{"compound": "diffusion of the interstitial O along the coincidence interface of Si-terminated CoSi2(111) with Ru(0001)", "system": "matched at 7:13 surface cells, rotated by 5.2°, Ru strained by 2% and 2%", "method": "r2SCAN meta-GGA", "remark": "this method missed its lab check; an idealized interface", "segregation energy from the same defect in bulk CoSi2 (negative if bound) [eV]": -0.72}
{"compound": "diffusion of the interstitial H along the coincidence interface of Si-terminated CoSi2(111) with two sheets of graphene", "system": "matched at 3:7 surface cells, rotated by 10.9°, graphene strained by 0.1% and 0.1%", "method": "RPBE+D4", "remark": "the same calculation in r2SCAN missed its lab check; an idealized interface", "segregation energy from the same defect in bulk CoSi2 (negative if bound) [eV]": -1.26}
{"compound": "diffusion of the interstitial C along the coincidence interface of Si-terminated CoSi2(111) with β-Si3N4(0001)", "system": "matched at 4:1 surface cells, rotated by 0°, Si3N4 strained by -1.2% and -1.2%", "method": "r2SCAN meta-GGA", "remark": "this method missed its lab check; an idealized interface; the defect's lowest form includes an antisite, and might come apart; some host atoms leave their sites in the lowest form; depends on the coverage, as the cell is narrow", "segregation energy from the same defect in bulk CoSi2 (negative if bound) [eV]": -0.91}